Calculated properties

Calculations on the point defect Oᵢ× in SnAuSb₂ in I4̄2d, No. 122 (32-atom cell, from the pure elements) with r²SCAN yield an E_form of -1.41 eV.